Simulation summary

When Ba2Au4H (P-6m2) is calculated with DFT-r2SCAN, the phonon-limited resistivity at 300 K along the most conductive direction (r2SCAN) is 24.13 uOhm cm, the maximum-to-minimum directional resistivity ratio from the r²SCAN functional is 7.2, the phonon-limited resistivity at 77 K from the Ziman formula (r2SCAN) is 7.09 uOhm cm, the temperature coefficient of the phonon-limited resistivity at 300 K in r2SCAN is 0.373 % per K, the Drude mean free time of electrons at 300 K from the r2SCAN functional is 12.5 fs and the plasma energy ħω_p (r2SCAN) is 3.39 eV. We ran DFT-r2SCAN on Mg2Ir3Al2 intermetallic (I4/mmm) and found that its phonon-limited resistivity at 300 K along the most conductive direction (r2SCAN) is 2.58 uOhm cm, its maximum-to-minimum directional resistivity ratio from the r²SCAN functional is 1.58, its phonon-limited resistivity at 77 K from the Ziman formula (r2SCAN) is 0.38 uOhm cm, its temperature coefficient of the phonon-limited resistivity at 300 K in r2SCAN is 0.39 % per K, its Drude scattering time τ at 300 K is 63.8 fs and its plasma energy ħω_p (r2SCAN) is 5.11 eV. When V2ZnC (P63/mmc) is calculated with DFT-r2SCAN, the phonon-limited resistivity at 300 K along the most conductive direction (r2SCAN) is 56.60 uOhm cm. We ran DFT-r2SCAN on Li3Pd2 intermetallic (R-3m) and found that its phonon-limited resistivity at 300 K along the most conductive direction (r2SCAN) is 2.49 uOhm cm, its maximum-to-minimum directional resistivity ratio from the r²SCAN functional is 6.64, its phonon-limited resistivity at 77 K from the Ziman formula (r2SCAN) is 0.46 uOhm cm, its temperature coefficient of the phonon-limited resistivity at 300 K in r2SCAN is 0.391 % per K, its Drude mean free time of electrons at 300 K from the r2SCAN functional is 38.2 fs and its plasma energy ħω_p (r2SCAN) is 6.07 eV. When Y2TcH6 (yttrium technetium hydride) (Fm-3m) is calculated with DFT-r2SCAN, the phonon-limited resistivity at 300 K along the most conductive direction (r2SCAN) is 141.83 uOhm cm, the maximum-to-minimum directional resistivity ratio from the r²SCAN functional is 1, the phonon-limited resistivity at 77 K from the Ziman formula (r2SCAN) is 24.02 uOhm cm, the temperature coefficient of the phonon-limited resistivity at 300 K in r2SCAN is 0.368 % per K, the Drude mean free time of electrons at 300 K from the r2SCAN functional is 3.9 fs and the plasma energy ħω_p (r2SCAN) is 2.96 eV. When ThZn2Al2 intermetallic (I4/mmm) is calculated with DFT-r2SCAN, the phonon-limited resistivity at 300 K along the most conductive direction (r2SCAN) is 19.77 uOhm cm, the maximum-to-minimum directional resistivity ratio from the r²SCAN functional is 1.3, the phonon-limited resistivity at 77 K from the Ziman formula (r2SCAN) is 3.36 uOhm cm, the temperature coefficient of the phonon-limited resistivity at 300 K in r2SCAN is 0.37 % per K, the Drude scattering time τ at 300 K is 19.7 fs and the plasma energy ħω_p (r2SCAN) is 3.41 eV. When ZrGeAs (P4/nmm) is calculated with DFT-r2SCAN, the phonon-limited resistivity at 300 K along the most conductive direction (r2SCAN) is 14.46 uOhm cm, the maximum-to-minimum directional resistivity ratio from the r²SCAN functional is 6.87, the phonon-limited resistivity at 77 K from the Ziman formula (r2SCAN) is 2.88 uOhm cm, the temperature coefficient of the phonon-limited resistivity at 300 K in r2SCAN is 0.366 % per K, the Drude mean free time of electrons at 300 K from the r2SCAN functional is 9.4 fs and the plasma energy ħω_p (r2SCAN) is 5.07 eV. When YBeAl3 intermetallic (I4mm) is calculated with DFT-r2SCAN, the phonon-limited resistivity at 300 K along the most conductive direction (r2SCAN) is 23.34 uOhm cm, the maximum-to-minimum directional resistivity ratio from the r²SCAN functional is 1.18, the phonon-limited resistivity at 77 K from the Ziman formula (r2SCAN) is 2.75 uOhm cm, the phonon-limited TCR at 300 K is 0.404 % per K, the Drude mean free time of electrons at 300 K from the r2SCAN functional is 17.7 fs and the plasma energy ħω_p (r2SCAN) is 3.36 eV. When Li2Si (R-3m) is calculated with DFT-r2SCAN, the phonon-limited resistivity at 300 K along the most conductive direction (r2SCAN) is 13.49 uOhm cm, the maximum-to-minimum directional resistivity ratio from the r²SCAN functional is 3.67, the phonon-limited resistivity at 77 K from the Ziman formula (r2SCAN) is 2.05 uOhm cm, the phonon-limited TCR at 300 K is 0.394 % per K, the Drude mean free time of electrons at 300 K from the r2SCAN functional is 15.9 fs and the plasma energy ħω_p (r2SCAN) is 4.15 eV. When Ru3OsSi4 (ruthenium osmium silicide) (Im-3m) is calculated with DFT-r2SCAN, the phonon-limited resistivity at 300 K along the most conductive direction (r2SCAN) is 3.97 uOhm cm, the maximum-to-minimum directional resistivity ratio from the r²SCAN functional is 1, the ρph(77 K) from Ziman's resistivity formula is 0.57 uOhm cm, the temperature coefficient of the phonon-limited resistivity at 300 K in r2SCAN is 0.38 % per K, the Drude mean free time of electrons at 300 K from the r2SCAN functional is 31.7 fs and the plasma energy ħω_p (r2SCAN) is 6.23 eV. We ran DFT-r2SCAN on Zr2InH2 (zirconium indium hydride) (I4/mmm) and found that its phonon-limited resistivity at 300 K along the most conductive direction (r2SCAN) is 38.83 uOhm cm, its maximum-to-minimum directional resistivity ratio from the r²SCAN functional is 2.76, its phonon-limited resistivity at 77 K from the Ziman formula (r2SCAN) is 7.78 uOhm cm, its temperature coefficient of the phonon-limited resistivity at 300 K in r2SCAN is 0.368 % per K, its Drude scattering time τ at 300 K is 9.9 fs and its plasma energy ħω_p (r2SCAN) is 3.17 eV. When YCdSi (yttrium cadmium silicide) (I4/mmm) is calculated with DFT-r2SCAN, the phonon-limited resistivity at 300 K along the most conductive direction (r2SCAN) is 13.32 uOhm cm, the maximum-to-minimum directional resistivity ratio from the r²SCAN functional is 2.93, the phonon-limited resistivity at 77 K from the Ziman formula (r2SCAN) is 2.15 uOhm cm, the temperature coefficient of the phonon-limited resistivity at 300 K in r2SCAN is 0.378 % per K, the Drude scattering time τ at 300 K is 20.5 fs and the plasma energy ħω_p (r2SCAN) is 3.74 eV. We ran DFT-r2SCAN on YAlSi (yttrium aluminum silicide) (Cmcm) and found that its phonon-limited resistivity at 300 K along the most conductive direction (r2SCAN) is 11.39 uOhm cm, its maximum-to-minimum directional resistivity ratio from the r²SCAN functional is 2.61, its phonon-limited resistivity at 77 K from the Ziman formula (r2SCAN) is 1.64 uOhm cm, its phonon-limited TCR at 300 K is 0.39 % per K, its Drude mean free time of electrons at 300 K from the r2SCAN functional is 16.6 fs and its plasma energy ħω_p (r2SCAN) is 4.33 eV. When SrNiSb (strontium nickel antimonide) (P-6m2) is calculated with DFT-r2SCAN, the phonon-limited resistivity at 300 K along the most conductive direction (r2SCAN) is 14.47 uOhm cm, the maximum-to-minimum directional resistivity ratio from the r²SCAN functional is 7.33, the phonon-limited resistivity at 77 K from the Ziman formula (r2SCAN) is 3.81 uOhm cm, the temperature coefficient of the phonon-limited resistivity at 300 K in r2SCAN is 0.35 % per K, the Drude mean free time of electrons at 300 K from the r2SCAN functional is 14.2 fs and the plasma energy ħω_p (r2SCAN) is 4.12 eV. When La2C2I (C2/c) is calculated with DFT-r2SCAN, the phonon-limited resistivity at 300 K along the most conductive direction (r2SCAN) is 32.60 uOhm cm, the maximum-to-minimum directional resistivity ratio from the r²SCAN functional is 76.60, the phonon-limited resistivity at 77 K from the Ziman formula (r2SCAN) is 13.88 uOhm cm, the temperature coefficient of the phonon-limited resistivity at 300 K in r2SCAN is 0.379 % per K, the Drude mean free time of electrons at 300 K from the r2SCAN functional is 8.7 fs and the plasma energy ħω_p (r2SCAN) is 2.65 eV. We ran DFT-r2SCAN on LaRhH3 (lanthanum rhodium hydride) (Pm-3m) and found that its phonon-limited resistivity at 300 K along the most conductive direction (r2SCAN) is 18.06 uOhm cm, its maximum-to-minimum directional resistivity ratio from the r²SCAN functional is 1, its phonon-limited resistivity at 77 K from the Ziman formula (r2SCAN) is 3.13 uOhm cm, its phonon-limited TCR at 300 K is 0.45 % per K, its Drude mean free time of electrons at 300 K from the r2SCAN functional is 8.2 fs and its plasma energy ħω_p (r2SCAN) is 5.74 eV.